SiHF(ads) → SiF(ads) + H(ads) on Si-terminated CoSi₂(111) by RPBE//rev-vdW-DF2 (remark: not checked against measurements) → ΔEr (each adsorbed species calculated separately) -0.28 eV
reaction CO2* → CO* + O* on Al/Ni-terminated NiAl(110) precovered with 4.3 CO per nm², lateral cell area: 0.94 nm² by rev-vdW-DF2 (remark: not checked against measurements) → ΔEr (each adsorbed species calculated separately) -0.89 eV
OH-terminated amorphous TiO₂ (4.1 OH nm⁻²), reaction Ru(tmm)(CO)3 → Ru(tmm)(CO)2* + CO (Ru(tmm)(CO)3 = tricarbonyl(trimethylenemethane)ruthenium) at a full inhibitor layer of pyridine (bound by pyridine + H* → C5H6N*; 1.4 per nm²), less one molecule per cell,, slab cell with a surface area of 1.46 nm² by r2SCAN+rVV10 (remark: not checked against measurements; one patch of a glass that a learned potential made) → reaction energy from the separated reactants to the adsorbed products 0.27 eV, energy of the separated products relative to the separated reactants 0.63 eV
surface reaction CH₃C(CH)C(CH₂)CH₃_ads → CH₃C(CH)C(CH)CH₃_ads + H_ads on single-crystal Ru(101̄1) by optB88-vdW//rev-vdW-DF2 (remark: not checked against measurements) → ΔEr (each adsorbed species calculated separately) -0.48 eV
the reaction CH3Cl* → CH3* + Cl* on Si-terminated PtSi(011) (axes b < a < c) by r2SCAN+rVV10//rev-vdW-DF2 (remark: not checked against measurements) → ΔEr (each adsorbed species calculated separately) -2.98 eV
OH-terminated amorphous HfO₂ (6.7 OH nm⁻²), reaction [C6H5N]H* + HfCp(NMe2)3 → [C6H5N]Hf(C5H5)(NMe2)2* + HNMe2 (HfCp(NMe2)3 = (cyclopentadienyl)tris(dimethylamido)hafnium) at a full inhibitor layer of aniline (bound by aniline + OH* → C6H6N* + H2O; 4.2 per nm²), less one molecule per cell,, slab cell with a surface area of 1.19 nm² by r2SCAN+rVV10 (remark: not checked against measurements; one patch of a glass that a learned potential made) → reaction energy from the separated reactants to the adsorbed products 0.67 eV
H-covered AlN(0001), reaction H(g) + H* → H2(g) (abstraction by a radical) at a surface Al atom, H on three top atoms in four, 1.00 nm² cell by ωB97M-V//r2SCAN+rVV10 (remark: not checked against measurements) → overall reaction energy, from separated reactants to separated products -0.68 eV, product-complex energy relative to the separated reactants (products adsorbed, not yet desorbed) -1.11 eV, desorption energy E_des (gaseous product) 0.43 eV
methylated a-SiO₂ representing SiOCH, with surface densities of 2.8 nm⁻² for Si-CH₃ and 1.4 nm⁻² for OH, reaction RuCpEt(CO)2 → Ru(C5H5)Et(CO)* + CO (RuCpEt(CO)2 = dicarbonyl(cyclopentadienyl)(ethyl)ruthenium) at a full inhibitor layer of (dimethylamino)trimethylsilane (bound by SiMe3(NMe2) + H* → SiC3H9* + C2H7N; 0.7 per nm²), slab cell with a surface area of 1.45 nm² by r2SCAN+rVV10 (remark: not checked against measurements; one patch of a glass that a learned potential made; the slab may have a lower form) → reaction energy from the separated reactants to the adsorbed products 1.51 eV
Si(110), with one H on each top Si atom, reaction Si2H6 → SiH2(SiH3)* + H* (opening one of the surface's Si-Si bonds), 1.25 nm² cell by ωB97M-V//r2SCAN+rVV10 (remark: not checked against measurements) → reaction energy from the separated reactants to the adsorbed products 0.69 eV
surface reaction CH₃C(CH₃)(O)NC(CH₃)N_ads → CH₃C(CH₃)NC(CH₃)N_ads + O_ads on single-crystal Cu(111) by RPBE//rev-vdW-DF2 (remark: not checked against measurements) → ΔEr (each adsorbed species calculated separately) -0.07 eV
Al₂O₃ in the amorphous state, reaction Al-O + HF → Al-F + H-O of one molecule with one Al-O bond, one representative bond, d(Al–O) = 1.74 Å, forming ∠Al–O–Al = 114° and 116°, attacked Al bound to 4 O, leaving O to 3 Al by r2SCAN on r2SCAN+rVV10 geometries (remark: the same calculation in r2SCAN+rVV10 missed its lab check on reaction energies; a learned potential made the glass; other bonds change too; the search is unsure in glasses with a metal; the molecule splits at another bond first; the attacked bond doesn't fully break) → overall reaction energy from the free gas molecule and guest-free glass to the product (negative if downhill) 0.52 eV
breakdown of NH₂NH already adsorbed on Hf/N-terminated HfN(100) into NH₂* and NH* by RPBE//rev-vdW-DF2 (remark: not checked against measurements; the program warned about an electronic state) → ΔEr (each adsorbed species calculated separately) -1.55 eV
CHCHCO* + O* → CCHCO* + OH* on Co(0001) by optB88-vdW//rev-vdW-DF2 (remark: not checked against measurements) → ΔEr (each adsorbed species calculated separately) 0.35 eV
the reaction RhCl(PF3)* → RhCl* + PF3* on Rh(111) precovered with 6.0 N per nm², 1.01 nm² cell by rev-vdW-DF2 (remark: this method puts whole depositions too far uphill; the layer rearranges into a lower form than its reference; the layer has a lower arrangement that the search missed) → ΔEr (each adsorbed species calculated separately) -0.10 eV
otherwise hydrogen-covered (0001) face of 4H-SiC, reaction CH3* + H* → CH4(g) (recombinative desorption) at two neighbouring top atoms (Si-CH3 and Si-H), lateral cell size 0.98 nm² by rev-vdW-DF2//r2SCAN+rVV10 (remark: not checked against measurements) → energy of the separated products relative to the initial state 2.99 eV, reaction energy (to the adsorbed products, before desorption) 3.01 eV
decomposition of Ir(CO)* to Ir* + CO* over silicon-terminated IrSi(011) (indexed with b < a < c) by rev-vdW-DF2 (remark: this method puts whole depositions too far uphill) → ΔEr (each adsorbed species calculated separately) 0.98 eV